## alpha-quartz silica, gold dopant on a silicon site, charge +1, spin 1, about C1 symmetry, nucleus: O with 1 Si at 1.65 Å and 1 Au at 1.87 Å, 1.87 Å from the atom with the most spin, the lower in isotropic coupling's size of 2 such
PBEsol on HSE06 geometries results
isotropic ¹⁷O hyperfine coupling a: -5.58 MHz
axial ¹⁷O hyperfine coupling b (A∥ = a + 2b): -21.4 MHz
quadrupole coupling eQVzz/h of ¹⁷O: 6.63 MHz
net spin on the atom (in its Voronoi cell): 0.290 electrons

## monoclinic hafnium oxide (P2_1/c), hydrogen interstitial neighboring an oxygen monovacancy, charge -2, spin 1/2, on the O site with 4 Hf at a mean 2.20 Å, about C1 symmetry, nucleus: O with 4 Hf at 2.11 to 2.27 Å, 2.27 Å from the atom with the most spin
r2SCAN on HSE06 geometries results
remark: in a test radical the isotropic part was over 25% off the all-electron value
isotropic ¹⁷O hyperfine coupling a: -9.27 MHz
axial ¹⁷O hyperfine coupling b (A∥ = a + 2b): -3.02 MHz